| Formula | Symmetry | Case | Theory | Result |
|---|---|---|---|---|
| carbon diselenide | No. 167 | at 1 GPa | HSEsol | calculated direct gap Eg,dir 2.946 eV |
| magnesium hafnate | No. 99 | - | rev-vdW-DF2 | CBM effective mass 0.40 m0 |
| Ag3O4Sb | No. 15 | - | r2SCAN meta-GGA | crystallographic density Dx 6.706 g/cc; ⟨dNN⟩ 2.010 Å; a 10.47 Å; b 4.958 Å; lattice parameter c 10.72 Å; cell angle beta (conventional cell) 115.0 deg |
| Ga2Pd9Ta | No. 123 | - | HSE06 hybrid DFT | calculated bandgap 0.00 eV |